Simulation summary

a-InGaZnO (In:Ga:Zn = 1:2:1), O atom (bonded to 2 In and 2 Ga; to 2 In and 1 Ga without the defect; 2.80 Å from the defect) at an O vacancy holding two H (charge 0; as two H on metals; the missing O was bonded to 2 Ga and 1 Zn; nearest metals Ga at 1.7 Å, Zn at 2.6 Å, Ga at 2.6 Å, Ga at 3.1 Å and Ga at 3.1 Å) | HSE06 on r²SCAN geometries (remark: such values missed their lab check; a learned potential made the glass; includes a lasting rearrangement of the glass) | C_Q(¹⁷O): 2.76 MHz
reaction Mo5Si3(s) + Mo(CO)6(g) → 3 SiO2(s) + 6 MoC(s) | r²SCAN+rVV10//rev-vdW-DF2 (remark: this method missed its lab check, putting depositions too far uphill) | reaction energy from total electronic energies: -17.73 eV | Δ_rG at 200 °C, p_i = 1 bar for every gas: -15.66 eV | Δ_rG at 300 °C, p_i = 1 bar for every gas: -15.21 eV | Δ_rG at 400 °C, p_i = 1 bar for every gas: -14.77 eV
aqueous cleavage of the Ge-O bond in Ge(GeH3)3-OGeH3 (cluster model of germanium's native oxide) by HCl, 3 additional explicit water molecules, 1 M preassociated etchant, direct pathway without an adduct, not the lowest pathway found | ωB97M-V/SMD//B3LYP-D4 (remark: this method missed its lab check) | largest free energy barrier at 25 °C measured from the reactants or any preceding minimum: 26.1 kJ/mol
near-interface O vacancy with added NH, for a-Al2O3 on a-SiO2, at a depth of 1.2 Å in amorphous Al2O3 from interface 1 | HSE06 hybrid DFT (remark: one site in one model; the passivant doesn't stay bonded at the defect; this method missed its lab check) | isotropic N-14 hyperfine coupling constant of the atom with the largest spin density, charge state +3: 30.4 MHz
H at an O vacancy near the interface of a Hf0.5Zr0.5O2/SiO2 stack on Si(001), first SiO2/Hf0.5Zr0.5O2 interface (no. 2), 0.1 Å into the amorphous Hf0.5Zr0.5O2 | r2SCAN meta-GGA (remark: one site in one model; the defect moves or rebonds away from this site; includes a wider rearrangement of the stack; a lower structure may be missing; not checked against measurements) | H binding energy with respect to the isolated atom, Fermi energy at the centre of the Si band gap (positive if binding is favourable): 1.96 eV
(-111)-oriented monoclinic HfO2 after surface hydroxylation (2.3 × 10¹⁴ terminal and 2.3 × 10¹⁴ bridging OH groups/cm²), Cl atom (bonded to Al, and to Hf of the surface) of intact adsorbed AlMeCl2, adsorption density 0.76 nm⁻² | PBEsol ΔSCF on r²SCAN+rVV10 geometries (remark: its lab check passed, but had no case like this; a bond of the surface opens) | E_B(Cl 2p3/2) (adsorbate-free surface E_vac = 0, calibrated to one experimental line): 203.76 eV
a-InGaZnO (In:Ga:Zn = 1:3:6), O atom (neighbours Ga at 1.84 Å (which has 4 O), Zn at 1.95 Å (4 O), Zn at 1.97 Å (5 O), Zn at 2.35 Å (5 O)), defect-free, melt-quenched sample 5, broadened by 1 eV, energy scale aligned to the experimental peak of ZnO | LAK with a full core hole on r²SCAN geometries (remark: not checked against measurements; a learned potential made the glass) | X-ray absorption cross-section σ at O K-edge peak 1 of 3: 1.54 Mb | O K-edge absorption cross section at the 2nd of 3 peaks: 0.47 Mb | maximum cross-section of the 3rd of 3 peaks in the O K-edge absorption spectrum: 0.36 Mb
AlH3(N(CH3)3) adsorbed on Rh(111) precovered with 1.9 acac per nm², 1.57 nm² cell, acac: acetylacetonate | optB88-vdW//rev-vdW-DF2 (remark: the same calculation in rev-vdW-DF2 missed its lab check on clean surfaces; it may split as it lands) | adsorption energy E_ads (negative = bound): -3.60 eV
Ge-doped ZnO (P63mc, 2.08% of Zn sites substituted, 8.8×10²⁰ cm⁻³), neutral dopants in a periodic supercell, lattice constants fixed at the undoped r2SCAN values, 3m site symmetry, without SOC | TASK on r²SCAN geometries (remark: the same calculation in HSE06 missed its lab check) | calculated Δ(E_C − E_V) of the pristine host with the same density n of jellium-compensated electrons: -0.093 eV | upward shift of the absorption onset energy (pristine host, same electron density, uniform neutralising background): 1.509 eV | m*_e,opt of the undoped host at matched carrier density with jellium compensation: 0.503 m_e | bare plasma frequency ω_p of the dopant-free host with equally many electrons in jellium: 2.20 eV
a-InGaZnO (In:Ga:Zn = 3:1:1), In atom (bonded to 6 O at 2.13 to 2.26 Å), no defects, quench #6 | LAK on r²SCAN geometries (remark: such values missed their lab check, which had only other elements; a learned potential made the glass) | indium-115 quadrupolar coupling C_Q: 128 MHz
the reaction CH3CCHC* → CH2CCHC* + H* on Ir(100) | optB88-vdW//rev-vdW-DF2 (remark: not checked against measurements) | reaction energy with each species adsorbed separately: -0.03 eV
a-InGaZnO (In:Ga:Zn = 2:1:3), O atom (bonded to 3 In and 1 Zn; 2.69 Å from the defect) at interstitial H (charge -1; as H on metal; nearest metals Zn at 1.7 Å, Zn at 1.7 Å, Zn at 2.5 Å, Zn at 2.7 Å and In at 3.0 Å) | LAK on r²SCAN geometries (remark: such values missed their lab check; a learned potential made the glass; usually not the lowest form at this charge; includes a lasting rearrangement of the glass) | C_Q(¹⁷O): 3.31 MHz
clean MgO(100), one impact of a neutral 15 eV Ar atom, incident along the normal, aimed at a point 0.1 Å from the highest Mg atom, on a line that passes 0.10 Å from Mg at the top and 0.09 Å from O 2.1 Å below the top, slab at 0 K, depths below the host's highest atom, negative above it | r²SCAN molecular dynamics (remark: one trajectory, not a mean) | projectile depth in the 1.3 fs snapshot: -4.04 angstrom | projectile depth in the 8.9 fs snapshot: -3.39 angstrom | projectile depth in the 16.5 fs snapshot: -2.74 angstrom | projectile depth in the 24.2 fs snapshot: -2.09 angstrom | projectile depth in the 34.6 fs snapshot: -1.37 angstrom | projectile depth in the 75.4 fs snapshot: -1.51 angstrom
amorphous Ga-Zn oxide (Ga:Zn = 1:2), O atom (neighbours Zn at 1.86 Å (which has 4 O), Zn at 1.88 Å (4 O), Zn at 1.91 Å (4 O)), defect-free, quenched sample 6 | LAK ΔSCF on r²SCAN geometries (remark: not checked against measurements; a learned potential made the glass) | O 1s XPS binding energy shift vs. the mean over O atoms in the defect-free film: -0.78 eV
amorphous indium-zinc oxide (1:3 In:Zn), Zn atom (bonded to 4 O at 1.86 to 2.48 Å), no defects, quench #7 | r²SCAN with semicore states (remark: such values missed their lab check; a learned potential made the glass) | ⁶⁷Zn C_Q: 40.9 MHz
ordered Hf0.5Zr0.5O2 (Pc), nearest-neighbor N_O–N_O pair, polar orthorhombic phase, Hf and Zr in alternate (001) planes, charge -1, spin 1/2, on the O site with 2 Hf and 1 Zr at a mean 2.11 Å and the O site with 2 Hf and 2 Zr at a mean 2.19 Å, about C1 symmetry, nucleus: Hf with 6 O at 2.04 to 2.25 Å and 1 N at 2.17 Å, 2.17 Å from the atom with the most spin | PBEsol on HSE06 geometries (remark: this charge is never the stable one) | integrated spin magnetization in the atom's Voronoi volume: -0.003 electrons
WC-type tantalum nitride, nearest-neighbor P_N–V_N pair, ground-state configuration along the migration path | DFT (PBEsol) (remark: a rival form or path lies close; a doubtful electronic state; not checked against measurements) | algebraically smallest eigenvalue of P_ij, the elastic dipole tensor (positive if the crystal expands): 22.4 eV | second-largest principal component of the elastic dipole tensor (positive if the defect expands the lattice): 22.4 eV | highest principal component of the elastic dipole tensor, P_max (positive for expansion of the host): 23.5 eV
the reaction Ni(tmeda)Cl2(g) → Ni(s) + tmeda(g) + Cl2(g), tmeda: tetramethylethylenediamine | optB88-vdW//rev-vdW-DF2 (remark: this method missed its lab check, putting depositions too far uphill) | reaction energy from total electronic energies: 2.51 eV | Δ_rG at 200 °C, p_i = 1 bar for every gas: 1.56 eV | Δ_rG at 300 °C, p_i = 1 bar for every gas: 1.39 eV | Δ_rG at 400 °C, p_i = 1 bar for every gas: 1.22 eV
amorphous In3GaZn2O8 capped with amorphous Al2O3, added N atom (bonded to 1 O at 1.22 Å and 1 Al at 1.91 Å with an angle of 132°; 1.1 Å into the amorphous In3GaZn2O8 from the interface) at an O vacancy with added N (charge +3; spin moment 2 μB; 1.1 Å into the amorphous In3GaZn2O8 from the interface) in a stack | HSE06 hybrid DFT (remark: one small model of the interface; includes a wider rearrangement of the stack; atoms move off their sites) | ground-state IAO charge of N: -0.18 e
amorphous In-Zn oxide (In:Zn = 5:1), O atom (bonded to 3 In and 1 Zn at 2.09 to 2.32 Å), defect-free, quenched sample 5 | r²SCAN with semicore states (remark: such values missed their lab check; a learned potential made the glass) | C_Q(¹⁷O): 1.60 MHz
Ca-Nb co-doped wurtzite GaN with 25% Ca and 12.5% Nb on the cation sites, fully relaxed, single Ga30Ca12Nb6N48 SQS, single domain | HSE06 hybrid DFT (remark: the same calculation in r2SCAN+rVV10 missed its lab check; functionals disagree widely) | piezoelectric modulus d33: 2.0 pm/V | d33,f (clamped film, along c): -0.83 pm/V
β-gallium oxide (C2/m), nearest-neighbor Al_Ga–Mg_Ga pair, charge -1, on the Ga site with 6 O at 1.94 to 2.08 Å, atom: O with 1 Ga at 1.81 Å, 1 Al at 1.83 Å and 1 Mg at 2.03 Å, 1.8 Å from the defect | r²SCAN ΔSCF (remark: such values missed their lab check) | oxygen 1s core-electron binding energy minus its value at the same site in the defect-free lattice: -0.93 eV | O 1s BE shift referenced to the mean over O sites in the pristine host: -1.15 eV | initial-state O 1s binding-energy shift with respect to the corresponding site in the pristine crystal: -1.27 eV | final-state contribution to the O 1s core-level shift relative to the same site in the perfect crystal: 0.34 eV
wurtzite GaN (P63mc), interstitial Ru, charge +1, spin 1/2, about Cs symmetry, nucleus: Ga with 4 N at 1.90 to 1.94 Å, 4.2 Å from the atom with the most spin | r²SCAN on HSE06 geometries (remark: this charge is never the stable one; the isotropic part lacks core polarization; in a test radical the isotropic part was over 25% off the all-electron value) | A_iso(⁶⁹Ga): 258 MHz | Ga-69 dipolar hyperfine constant A_dip (A∥ = A_iso + 2A_dip): 11.5 MHz
O vacancy close to the Ge(001)/GeO2 interface, 0.6 Å into the amorphous GeO2 from interface 1, total charge 0, reaction: among the atoms of Ge-Ge + NH3, a step that breaks N-H and forms Ge-H | r2SCAN meta-GGA (remark: one path at one site in one model; an end point may not be fully relaxed; the path dips below its start; not checked against measurements) | initial-state energy on the reaction path, measured from the bare neutral site and isolated NH3: -0.60 eV
w-aluminum nitride, nearest-neighbor Ca_Al–V_N pair, charge +1, spin 1/2, about Cs symmetry, nucleus: Al with 4 N at 1.85 to 1.91 Å, 2.94 Å from the atom with the most spin, mean of 2 alike | PBEsol on HSE06 geometries (remark: the isotropic part lacks core polarization) | ²⁷Al Fermi contact coupling A_iso: 11.1 MHz | axial part b of the aluminum-27 hyperfine interaction (A∥ = A_iso + 2b): 0.78 MHz
F-43m phase of ZnSe with I-for-Se substitution at 6.25% of the Se positions (doping level 1.4×10²¹ cm⁻³), neutral dopants on a regular lattice, r2SCAN cell of the dopant-free crystal | r2SCAN meta-GGA (remark: not checked against measurements; rough, as the carriers share unlike valleys) | mean Δa/a_0 (free cell): 1.113 % | dopant-induced linear strain normalized to dopant density: 8.10 Å3 | calculated strain-only band gap change ΔE_g on doping: -0.143 eV
N vacancy near the pseudomorphic Al0.5Ga0.5N/GaN(0001) interface, 4.2 Å inside GaN from its Ga-polar (0001) interface with Al0.5Ga0.5N (interface 1), bonded to 4 Ga | HSE06 hybrid DFT (remark: one site in one model; this method missed its lab check) | U_eff (q = +2): -0.09 eV | U_eff (q = +1): 2.68 eV | U_eff (q = 0): 0.06 eV
θ-alumina (C2/m), nearest-neighbor Ga_Al–Si_Al pair, charge 0, spin 1/2, on the Al site with 4 O at a mean 1.77 Å and the Al site with 4 O at a mean 1.77 Å, about C1 symmetry, nucleus: Ga with 4 O at 1.84 to 1.95 Å, part of the defect, 2.56 Å from the atom with the most spin | r²SCAN on HSE06 geometries (remark: this charge is never the stable one) | ⁶⁹Ga nuclear quadrupole coupling eQV_zz/h: 26.4 MHz | integrated spin magnetization in the atom's Voronoi volume: 0.240 electrons
ordered Ga0.75Al0.25P (P-43m), Bi_Ga center, chemically ordered alloy | r²SCAN with HSE06 band edges (remark: spin-orbit coupling matters here, and is left out) | trap level E_t − E_v (2+/+): 0.48 eV | trap depth E_c − E_t (2+/+): 1.81 eV | trap level E_t − E_v (+/0): 1.08 eV | donor ionization energy (+/0): 1.21 eV
V_O near the SiO2/Al0.25Ga0.75N interface on the polar faces of Al0.25Ga0.75N, interface 2, Al0.25Ga0.75N (000-1) (N face)/amorphous SiO2, d = 5.8 Å into the SiO2, site bonded to 2 Si atoms | HSE06 hybrid DFT (remark: one site in one model; shallow levels aren't counted; a nearby site is lower; a lower state of another sort isn't counted) | stable charge state at the VBM of Al0.25Ga0.75N: 2 e | favored charge state under n-type-limit conditions, E_F = E_C of Al0.25Ga0.75N: 0.00 e
amorphous SiO2 with 4.1 OH per nm², band of the bend of OH bonded to Hf and Si (mixed with the Si-O stretch of O bonded to Hf and Si; the higher in wavenumber of 2 such; one mode per cell) at the reacting site after the step (O)2HfCl2* + H2O → (O)2HfCl(OH)* + HCl (earlier: HfCl4 binds at O-H and loses Cl as HCl, then the grafted group loses Cl as HCl to another O-H), 1.5 nm² cell | r²SCAN+rVV10 (remark: one small patch, and a learned potential made the glass; the product may have lower forms) | fraction of the band's vibrational character from the assigned motion: 64 %
luzonite-type Ga0.75Al0.25As, substitutional vanadium on the aluminum site, chemically ordered alloy | DD-RSH-CAM | V–As nearest-neighbour bond length for charge 0: 2.49 angstrom | vanadium displacement from the lattice site in the 0 charge state: 0.01 angstrom | V–As nearest-neighbour bond length for charge -1: 2.52 angstrom | vanadium displacement from the lattice site in the -1 charge state: 0.16 angstrom